- Co6ScGe6 in Imm2, no. 44: DFT (r2SCAN) electrons per atom (filled shells, Sc 3d) 2.0, band centre from the Fermi level (filled shells, Sc 3d) -3.01 eV, electrons per atom (filled shells, Co 3d) 8.0, band centre from the Fermi level (filled shells, Co 3d) -1.95 eV, electrons per atom (filled shells, Ge 4s) 1.4, band centre from the Fermi level (filled shells, Ge 4s) -9.40 eV
- Y2Ge in P-62m, no. 189: DFT (r2SCAN) electrons per atom (filled shells, Y 4d) 2.0, band centre from the Fermi level (filled shells, Y 4d) -1.75 eV, electrons per atom (filled shells, Ge 4s) 1.4, band centre from the Fermi level (filled shells, Ge 4s) -8.41 eV, electrons per atom (filled shells, Ge 4p) 3.2, band centre from the Fermi level (filled shells, Ge 4p) -2.22 eV
- rock salt manganese monosulfide: DFT (r2SCAN) electrons per atom (filled shells, Mn 3d) 5.3, band centre from the valence band top (filled shells, Mn 3d) -2.84 eV, electrons per atom (filled shells, S 3p) 5.1, band centre from the valence band top (filled shells, S 3p) -3.50 eV
- Pd3S in Cmcm, no. 63: DFT (r2SCAN) electrons per atom (filled shells, Pd 4d) 9.2, band centre from the Fermi level (filled shells, Pd 4d) -2.61 eV, electrons per atom (filled shells, S 3p) 4.3, band centre from the Fermi level (filled shells, S 3p) -5.63 eV